Computed values

1. PbCu2TiS4 (P3121): HSE06 hybrid DFT mean atomic volume 21.8 A^3/atom
2. PdZr2S4 (C2/m): r2SCAN meta-GGA shear modulus 28 GPa, Young's modulus (Y) 73 GPa
3. RaNiC2 (P4122): HSE06 hybrid DFT calculated minimum direct band gap 0.60 eV
4. Li2CdSiTe4 (Pmn21): HSE06+D3 mean atomic volume 28.5 A^3/atom
5. Rb2BaCa2ThO6 (C2/m): HSEsol net magnetization 0.00 μB per atom
6. Ag2CdSiO4 (Pc), (10-1) surface: r²SCAN+rVV10 (remark: may be polar) γ_surf 0.96 J m⁻²
7. Cs4Na2Gd2H3F9 (Pm-3m): HSE06 hybrid DFT calculated VBM–CBM gap 4.51 eV
8. Ni7Ga2O10 (P-1): r²SCAN+U mean atomic volume 9.5 A^3/atom
9. La5Ge3 (P63/mcm): r2SCAN meta-GGA mean atomic volume 30.7 A^3/atom
10. ZnInAlSnN4 (Pc): r2SCAN meta-GGA net magnetization 0.00 μB per atom
11. Na2WO4 (Fddd): r2SCAN meta-GGA E_form -2.29 eV/atom; vs experimental value: Na2WO4 (Fd-3m): formation enthalpy -1543.9 kJ/mol
12. SrLa12Sn2TcO24 (R-3): HSEsol calculated VBM–CBM gap 2.04 eV
13. Sn4As3 (R-3m): r²SCAN+rVV10 shear modulus 37 GPa, Young's modulus (Y) 91 GPa
14. Sr2SiO4 (Pnma), (121) surface: r2SCAN meta-GGA γ_surf 1.05 J m⁻²
15. Fe2O3 (C2/m): HSE06 hybrid DFT calculated minimum direct band gap 3.48 eV, density 3.85 g/cm^3; vs experimental value: Fe2O3 (corundum, R-3c): smallest direct gap 2.58 eV (photoelectrochemical spectral response); Fe2O3 (haematite, R-3c): density 5.3 g/cm³ (specific gravity)
16. Cd4(SH)S3Cl (P21/m): HSE06+D3 mean atomic volume 23.3 A^3/atom
17. YSc2Mo4Ge2Si2 (Immm): r2SCAN meta-GGA average energy of a set of vacancies 2.39 eV
18. InMo2O4 (P-6m2): r2SCAN meta-GGA E_form -1.69 eV/atom
19. LaBr2Cl (P21/m): r²SCAN+rVV10 net magnetization 0.00 μB per atom
20. MnTiN2 (P4/nmm): r2SCAN meta-GGA mean atomic volume 9.5 A^3/atom
21. MgInPSe (Pmn21): a search for surface states (r²SCAN+rVV10) calculated energy range of the band gap covered by surface states 0.03 eV, calculated in-gap extent of occupied surface states above the bulk VBM 0.03 eV, calculated energy depth to which empty surface states extend into the bandgap 0.00 eV
22. Sn(SO4)2 (Pa-3): HSE06 hybrid DFT calculated minimum direct band gap 4.03 eV, density 3.96 g/cm^3, signed distance to the hull of all other phases (positive above) 10 meV per atom
23. Cs2KHgInTeS3 (P21/c), (100) surface: r2SCAN meta-GGA (remark: perhaps lowered by a distortion) γ_surf 0.17 J m⁻²
24. LaMgIn (P-62m): r2SCAN meta-GGA net magnetization 0.00 μB per atom
25. SeO2 (P41212): r²SCAN+rVV10 density 4.41 g/cm^3, signed distance to the hull of all other phases (positive above) 53 meV per atom, cohesive energy of the solid 3.50 eV/atom; vs experimental value: SeO2 (downeyite, P42/mbc): density 4.161 g/cm³ (X-ray)
26. CsGaS2-mC16 (C2/c), (010) surface: r²SCAN+rVV10 γ_surf 0.18 J m⁻²
27. SrB4O7 (C2): r2SCAN meta-GGA E_form -2.81 eV/atom; vs experimental value: SrB4O7 (orthorhombic, Pmn21): formation enthalpy -3332.6 kJ/mol (298 K)
28. Ca3TeO6 (P-31c): r2SCAN meta-GGA mean atomic volume 14.3 A^3/atom
29. NaBa8Cu3(AsO4)7(SO4) (Pm): r²SCAN+U mean atomic volume 17.3 A^3/atom
30. layered Li2MnO3 (C2/m), neutral O vacancy: r²SCAN+rVV10 change in net magnetic moment per vacancy 0.00 μ_B
31. NaNbS6 (Cc): r²SCAN+rVV10 mean atomic volume 21.4 A^3/atom
32. AgHgVO4 (P21/c): r2SCAN meta-GGA minimum site-exchange energy of two unlike atoms 0.11 eV